{"compound": "Cd4SSe2Te", "space_group": "Amm2", "system": "N substituting for S, 1 in 4", "method": "r2SCAN", "unit cell dimension a [Å]": 4.243, "b [Å]": 8.720, "cell parameter along the c axis [Å]": 12.34, "mean distance between the dopant and its 4 nearest neighbours [Å]": 2.178, "volume change per atom [%]": -3.096}
{"compound": "rhombohedral Hf5TiNbN7", "space_group": "R3m, No. 160", "system": "substitutional Sn on the Hf site (site 4 of 5), doped with 20% tin", "method": "r2SCAN", "unit cell dimension a [Å]": 3.188, "cell parameter along the c axis [Å]": 59.50, "mean distance between the dopant and its 6 nearest neighbours [Å]": 3.022, "volume change per atom [%]": 11.33}